Computed values

Q: What does GGA-PBEsol give for Al3CuPd2 (#123)?
A: The formation energy per atom is -0.67 eV per atom.

Q: What does GGA-PBEsol give for MgAgBi (P4/nmm)?
A: The formation energy per atom is -0.15 eV per atom.

Q: What does r2SCAN+rVV10 give for Ba2ZnO3 (C2/c) (remark: doubtful: it includes the strain energy of another functional's geometry)?
A: The formation energy per atom is -2.52 eV per atom.

Q: What does AM05 give for CdHg3Se3S (R3m) (remark: doubtful: it includes the strain energy of another functional's geometry)?
A: The formation energy per atom is -0.29 eV per atom.

Q: What does LDA give for 6H-BaFeO3 (P63/mmc) (remark: doubtful: it includes the strain energy of another functional's geometry)?
A: The formation energy per atom is -2.36 eV per atom.

Q: What does GGA-PBEsol give for CoCu (#160)?
A: The formation energy per atom is 0.10 eV per atom.

Q: What does LDA give for In4TaNb3O16 (C2) (remark: doubtful: it includes the strain energy of another functional's geometry)?
A: The formation energy per atom is -2.64 eV per atom.

Q: What does PET-MAD-S 1.6 (machine-learned potential) give for Hf2Si4Ta3 (#14)?
A: The formation energy per atom is -0.80 eV per atom.

Task: estimate the LDA result for Pb4Ge2TeSe5 (C2/m) (remark: doubtful: it includes the strain energy of another functional's geometry).
Answer: formation energy per atom -0.42 eV per atom

Q: What does N12 give for Ba2Cu2S5Th (#12) (remark: doubtful: it includes the strain energy of another functional's geometry)?
A: The formation energy per atom is -1.49 eV per atom.

Task: estimate the vdW-DF result for GaIn3SbP2As (Cm) (remark: doubtful: it includes the strain energy of another functional's geometry).
Answer: formation energy per atom -0.16 eV per atom

Q: What does HSE give for Ni5Pt4 (#12) (remark: doubtful: it includes the strain energy of another functional's geometry)?
A: The formation energy per atom is -0.26 eV per atom.

Task: estimate the PET-MAD-S 1.6 (machine-learned potential) result for Ca2Pd2SnGe3 (Cm).
Answer: formation energy per atom -0.62 eV per atom

Q: What does r²SCAN give for Cd4S3SeTe6Zn6 (#8)?
A: The formation energy per atom is -0.63 eV per atom.

Task: estimate the r²SCAN result for AgLiSc2Se4 (#46).
Answer: formation energy per atom -1.52 eV per atom

Task: estimate the MACE-MPA-0 (machine-learned potential) result for CdTa2O6 (C2/m).
Answer: formation energy per atom -2.65 eV per atom

Task: estimate the GGA-PBEsol result for CaPd2Au4 (I4/mmm).
Answer: formation energy per atom -0.41 eV per atom

Task: estimate the SevenNet-0 (machine-learned potential) result for C3N6Y2 (#12).
Answer: formation energy per atom -0.88 eV per atom

Q: What does GGA-PBEsol give for CoMn5 (#189)?
A: The formation energy per atom is -0.06 eV per atom.

Q: What does SCAN give for O7PbSrTa2 (#5) (remark: doubtful: it includes the strain energy of another functional's geometry)?
A: The formation energy per atom is -2.84 eV per atom.

Q: What does GGA-PBEsol give for LaNi3Zn2 (#63)?
A: The formation energy per atom is -0.28 eV per atom.

Q: What does rev-vdW-DF2 give for SSb2SeTe (#11)?
A: The formation energy per atom is -0.24 eV per atom.

Task: estimate the r²SCAN result for Ba4CuAgO8 (Cmmm).
Answer: formation energy per atom -1.90 eV per atom

Q: What does HSE give for FrCs2NbO4 (I-42m)?
A: The formation energy per atom is -2.16 eV per atom.

Task: estimate the SCAN+rVV10 result for CoPtCu2 (I-4m2) (remark: doubtful: it includes the strain energy of another functional's geometry).
Answer: formation energy per atom -0.05 eV per atom

Task: estimate the HSE result for AuHf3Sb2Zr3 (#189) (remark: doubtful: it includes the strain energy of another functional's geometry).
Answer: formation energy per atom -0.65 eV per atom

Task: estimate the TM result for Pb3Se2Sn2Te3 (#160) (remark: doubtful: it includes the strain energy of another functional's geometry).
Answer: formation energy per atom -0.41 eV per atom

Task: estimate the MACE-MPA-0 (machine-learned potential) result for BaCuScSe3 (#63).
Answer: formation energy per atom -1.50 eV per atom

Q: What does r²SCAN give for F18Pb2SrZr3 (#71)?
A: The formation energy per atom is -3.70 eV per atom.

Task: estimate the HSE result for RbK3Na2As2 (P3m1).
Answer: formation energy per atom -0.41 eV per atom

Q: What does PET-OMAD-S (machine-learned potential) give for IrRh5W2 (#38)?
A: The formation energy per atom is -0.32 eV per atom.

Task: estimate the GGA-PBEsol result for V5MnRu6 (Cmmm) (remark: not the ground state).
Answer: formation energy per atom -0.20 eV per atom